Simulation summary

AuAlBrI3 (P1)
functional: PET-OMat-S+D3(BJ) (machine-learned potential)
shear modulus (Hill average): 4.96 GPa
Young's modulus (Hill average): 12.91 GPa
Poisson's ratio (Hill average): 0.302
longitudinal speed of sound in a polycrystal: 1.829 km/s
transverse speed of sound in a polycrystal: 0.974 km/s
elastic Debye temperature: 97.88 K

KLaHf2O6 (P4/mmm)
functional: DFT (PBEsol)
shear modulus (Hill average): 97.54 GPa
Young's modulus (Hill average): 247.7 GPa
elastic constant C11: 345.9 GPa
elastic constant C12: 71.28 GPa
elastic constant C13: 101.3 GPa

LiGeBiTe3 (P3m1)
functional: MACE-MPA-0 (machine-learned potential)
shear modulus (Hill average): 12.74 GPa
Young's modulus (Hill average): 33.07 GPa
elastic constant C11: 56.65 GPa
elastic constant C12: 19.64 GPa
elastic constant C13: 15.80 GPa
elastic constant C33: 36.15 GPa

InBiNb2O8 (I-4)
functional: CHGNet 0.3.0+D3(BJ) (machine-learned potential)
shear modulus (Hill average): 19.05 GPa
Young's modulus (Hill average): 54.61 GPa
elastic constant C11: 224.2 GPa
elastic constant C12: 118.5 GPa
elastic constant C13: 94.05 GPa
elastic constant C33: 182.8 GPa

MoPt2Cd (P4/mmm)
functional: PET-OMat-S (machine-learned potential)
shear modulus (Hill average): 62.31 GPa
Young's modulus (Hill average): 166.8 GPa
elastic constant C11: 293.3 GPa
elastic constant C12: 90.36 GPa
elastic constant C13: 138.3 GPa
elastic constant C33: 228.1 GPa

Hf3S5Se (Cm)
functional: PET-MAD-S 1.6+D3(BJ) (machine-learned potential)
shear modulus (Hill average): 22.41 GPa
Young's modulus (Hill average): 54.97 GPa
Poisson's ratio (Hill average): 0.227

Ba3HfSnO7 (I4mm)
functional: MACE-MPA-0 (machine-learned potential)
shear modulus (Hill average): 63.93 GPa
Young's modulus (Hill average): 162.4 GPa
elastic constant C11: 215.4 GPa
elastic constant C12: 61.75 GPa
elastic constant C13: 72.67 GPa
elastic constant C33: 214.5 GPa

Fe3Ni5 (R-3m)
functional: MEAM (force field)
shear modulus (Hill average): 72.32 GPa
Young's modulus (Hill average): 191.6 GPa
elastic constant C11: 308.6 GPa
elastic constant C12: 135.3 GPa
elastic constant C13: 111.9 GPa
elastic constant C33: 302.9 GPa

CsTaCl3 (P63/mmc)
functional: MACE-MPA-0 (machine-learned potential)
shear modulus (Hill average): 9.35 GPa
Young's modulus (Hill average): 23.91 GPa
elastic constant C11: 20.47 GPa
elastic constant C12: 9.84 GPa
elastic constant C13: 13.42 GPa
elastic constant C33: 74.19 GPa

Mn3Al2Ge (Cmmm)
functional: DFT (PBEsol)
shear modulus (Hill average): 81.10 GPa
Young's modulus (Hill average): 206.9 GPa
Poisson's ratio (Hill average): 0.276
longitudinal speed of sound in a polycrystal: 6.406 km/s
transverse speed of sound in a polycrystal: 3.564 km/s
elastic Debye temperature: 507.4 K

NaZnCdInS4 (P1), P1 order with 80% unlike pairs
functional: MACE-MPA-0 (machine-learned potential)
shear modulus (Hill average): 13.76 GPa
Young's modulus (Hill average): 37.07 GPa
highest zone-centre vibration of the computed cell: 333.7 cm⁻¹
energy relative to the Cm order: 4.062 meV/atom
Poisson's ratio (Hill average): 0.347
longitudinal speed of sound in a polycrystal: 3.995 km/s

MnWCo3 (Cc)
functional: PET-OMat-S (machine-learned potential)
shear modulus (Hill average): 60.26 GPa
Young's modulus (Hill average): 163.2 GPa
Poisson's ratio (Hill average): 0.354
longitudinal speed of sound in a polycrystal: 4.816 km/s
transverse speed of sound in a polycrystal: 2.291 km/s
elastic Debye temperature: 334.9 K

Mg3BeZn2S6 (Cm)
functional: PET-OMAD-S (machine-learned potential)
shear modulus (Hill average): 25.04 GPa
Young's modulus (Hill average): 66.68 GPa
Poisson's ratio (Hill average): 0.331
longitudinal speed of sound in a polycrystal: 5.936 km/s
transverse speed of sound in a polycrystal: 2.981 km/s
elastic Debye temperature: 367.4 K

NiPd3 (P4/nmm)
functional: EAM (force field)
shear modulus (Hill average): 48.90 GPa
Young's modulus (Hill average): 134.1 GPa
elastic constant C11: 253.9 GPa
elastic constant C12: 116.5 GPa
elastic constant C13: 156.8 GPa
elastic constant C33: 197.5 GPa

PuS (P63/mmc), started as NiAs type
functional: SevenNet-0 (machine-learned potential)
remark: doubtful: it relaxed to a cell whose proportions differ from the given one's by over 8%
shear modulus (Hill average): 27.80 GPa
Young's modulus (Hill average): 72.53 GPa
energy relative to the Pm-3m structure: -78.42 meV/atom
Poisson's ratio (Hill average): 0.304
longitudinal speed of sound in a polycrystal: 3.115 km/s
transverse speed of sound in a polycrystal: 1.651 km/s

AuAlGeSe4 (I-4), with the lattice vectors of AuAlSiSe4
functional: r2SCAN meta-GGA
shear modulus (Hill average): 20.87 GPa
Young's modulus (Hill average): 54.51 GPa
elastic constant C11: 64.68 GPa
elastic constant C12: 33.33 GPa
elastic constant C13: 39.90 GPa